Computed values

## Pd3Pb2Te2 in Pmmn, #59
r2SCAN+rVV10 results
K_0: 48 GPa

## CuMgInTe3 in I-42d, #122
DFT (r2SCAN) results
K_0: 45 GPa

## MgV2O4 in I4_1/a, #88
r2SCAN+U results
K_0: 177 GPa

## Pt3Cd2 in P4/m, #83
DFT (r2SCAN) results
K_0: 176 GPa